First-principles data

RbMnAuTe2 (#67) by r2SCAN+rVV10 shifted to the HSE06 gap -> refractive index at 589 nm (along a) 2.85, refractive index at 589 nm (along b) 2.72, refractive index at 589 nm (along c) 2.83
K2NpSnS4 (#10) by r2SCAN+rVV10 shifted to the HSE06 gap -> refractive index at 589 nm (at 29° from c) 2.39, refractive index at 589 nm (along b) 2.62, refractive index at 589 nm (at 11° from a) 2.80
Rb2PBr5 (#107) by r2SCAN+rVV10 shifted to the HSE06 gap -> refractive index at 589 nm (across c) 2.23, refractive index at 589 nm (along c) 1.86
La2Fe2S5 (#36) by r2SCAN shifted to the HSE06 gap -> refractive index at 589 nm (along a) 5.59, refractive index at 589 nm (along b) 3.25, refractive index at 589 nm (along c) 3.00